DFT results

Within RPBE ΔSCF on r²SCAN+rVV10 geometries, a surface Al atom (bonded to 9 Al, and to Si of the adsorbate; 0.2 Å above the adsorbate-free surface's top heavy atom) beside intact adsorbed SiH2Cl2 on adsorbate-free Al (111) facet (adsorbed at a surface density of 0.91 × 10¹⁴ per cm²) (remark: its lab check passed, but had no case like this; partly dissociated, with a bond stretched by over 18%; at best metastable, as a reacted form is lower) is found to have a binding energy of the Al 2p3/2 photoemission line (zero at the Fermi level, calibrated using one measured line) of 72.63 eV and a binding energy offset of the aluminum 2p3/2 photoemission peak from the substrate's own peak of -0.02 eV.